Calculations on rhombohedral Bi1 Pt2 Sb1 Y2 in R3m with PBE yield a lowest optical-branch frequency at the BZ center (negative for an imaginary mode) of 61.69 cm⁻¹.
With Stillinger-Weber (force field), we obtain for wurtzite ZnTe in P63mc a lowest optical-branch frequency at the BZ center (negative for an imaginary mode) of 58.59 cm⁻¹.
With r2SCAN, we obtain for trigonal N3 Ru2 Zr1 in P3̄m1 an electronic density of states near the Fermi level (within about 0.4 eV) of 0.579 states/eV per atom.
Calculations on P in Cmce (+0.8% biaxial strain in the (010) plane) with PBE+D3(BJ) yield a longest P–X distance (X = first-shell neighbor) of 2.252 Å and a relative change in the (010) interplanar spacing of -0.038 %.